Simulation summary

- amorphous phase of As$_{2}$Se$_{3}$, one HF molecule, one amorphous cell, at the diffusion path's bottleneck, nearest atom 2.24 Å from its center in the gas-free matrix, minimum penetrant–matrix distance H–Se 2.04 Å: r2SCAN+rVV10 (remark: a learned potential made the glass; a lower path may be missing) length of the jump through the saddle point 3.3 Å, max. net displacement of a matrix atom in the diffusion jump 1.1 Å, diffusion barrier of that individual hop from its less stable site, with coarser settings 0.39 eV, single-hop migration barrier from the deeper site (coarser settings) 0.51 eV
- As replacing In near the interface of HfO$_{2}$ on In-terminated InAs(001), 6.7 Å into the InAs from interface 2, the lower cation-terminated (001) face of InAs against HfO2, at a site bonded to 4 As: r2SCAN (remark: one site in one model; shallow levels aren't counted) defect charge q stable over the whole InAs bandgap 2 e
- strontium interstitial in amorphous Si$_{2}$N$_{2}$O, total cell charge +2, mean over cells of the lowest-energy site: r2SCAN (remark: this method missed its lab check; a learned potential made the glass; the guest binds to a flaw of the glass in some cells) distance from Sr to its nearest neighbor 2.40 Å
- amorphous TeO2, reaction Te-O + NH3 → Te-NH2 + H-O of one molecule with one Te-O bond, at one 1.84 Å bond picked for a low transition state, with the attacked Te bonded to 4 O, and the leaving O to 1 Te: r2SCAN on r2SCAN+rVV10 geometries (remark: the same calculation in r2SCAN+rVV10 missed its lab check on reaction energies; a learned potential made the glass; the attacked bond doesn't fully break) energy of reaction from the separated gas molecule and glass, negative when energetically favored 0.71 eV